{"compound": "non-crystalline HfO2", "system": "one H2O molecule, most stable site in a single supercell, center 2.45 Å from the nearest unperturbed host atom, shortest guest–host distance d(H–O) = 1.56 Å", "method": "rev-vdW-DF2 on r²SCAN+rVV10 geometries", "remark": "not checked against measurements; a learned potential made the glass; for the intact gas, which may also react with the glass", "solution energy (from the free gas, negative if bound) [eV]": -1.09}